We ran GGA-PBEsol on tungsten trisulfide (space group P6/mmm) (at 1 GPa) and found that its unit cell dimension a is 8.987 Å, its c lattice constant is 4.620 Å, its volumetric mass density is 4.317 g/cm3, its avg. NN distance r_NN is 2.315 Å, its minimum first-shell coordination distance d_min of S is 2.310 Å and its longest S–X distance (X = first-shell neighbor) is 2.320 Å.
When C2 Mo1 Si1 (space group P3m1) (+2.4% biaxial strain in the (0001) plane, other dimensions held) is calculated with GGA-PBE (remark: without LO-TO splitting), the maximum zone-center phonon frequency (no LO-TO splitting) is 710 cm⁻¹.
When O10 Ta3 V1 (space group Pm) is calculated with r2SCAN+D3(BJ), the directionally averaged hole effective mass (harmonic mean) is 2.436 m_e.
When rock-salt BaTe (space group Fm-3m) (+2.4% uniaxial strain along [001]) is calculated with PBE+D3(BJ), the calculated energy band gap is 1.51 eV.
We ran MS2 on a sheet of gallium(II) sulfide and found that its ionization potential (IP) is 6.49 eV.
We ran PET-OMAD-S (machine-learned potential) on Hg1 Mg1 Te3 Zn1 (space group Imm2) (remark: without LO-TO splitting) and found that its maximum zone-center phonon frequency (no LO-TO splitting) is 268 cm⁻¹.
We ran PET-OMat-S (machine-learned potential) on Sc1 Sn1 Y1 (space group I4/mmm) and found that its E_f is -0.67 eV atom⁻¹.
We ran GGA-PBE on Na2Bi2SO3 (space group Imm2) and found that its unit cell dimension a is 4.724 Å, its cell parameter along the b axis is 4.787 Å, its c lattice constant is 14.61 Å, its volumetric mass density is 5.467 g/cm3, its avg. NN distance r_NN is 2.355 Å and its minimum first-shell coordination distance d_min of Bi is 2.230 Å.
When a sheet of S4 Sn1 Zr1 (+1% uniaxial strain in its plane, at right angles to a shortest lattice vector) is calculated with LDA, the strain energy per atom is 0.558 meV/atom and the σ_2D (uniaxial, tensile positive) is 0.561 N/m.
When barium chloride (space group P-3m1) is calculated with PET-OMat-S+D3(BJ) (machine-learned potential), the Hill shear modulus is 16.43 GPa, the E_Hill is 36.72 GPa, the energy relative to the P-62m phase is 136.7 meV/atom and the Hill-averaged Poisson ratio is 0.118.
When Cl2 Cs1 Tl1 (space group P-3m1) (on the lattice of CsTlBr2) is calculated with PBE0@PBE, the calculated energy band gap is 5.35 eV.
When orthorhombic perovskite rubidium niobate (-2.4% uniaxial strain along [001]) is calculated with AM05, the calculated energy band gap is 1.98 eV.